Compound & Space group & Functional & Result \\
\hline
C12H24Cl4CuN6O8S2 & P-1 & r2SCAN+rVV10 & 2p-projected electron count per C site in the occupied bands 2.6; normalized first moment of the occupied C 2p projected density of states about the VBM -5.48 eV; 2p-projected electron count per O site in the occupied bands 4.9; normalized first moment of the occupied O 2p projected density of states about the VBM -4.48 eV; 3p-projected electron count per S site in the occupied bands 1.3; normalized first moment of the occupied S 3p projected density of states about the VBM -7.53 eV \\
sodium barium nickel hydride (Na2BaNiH8) & P-3m1 & r²SCAN & CBM effective mass 0.60 m₀ \\